formula, space group, case, theory, bulk modulus B [GPa]
Ag1 Pd1, P21/m, at the lattice parameters of AuAg, r2SCAN, 84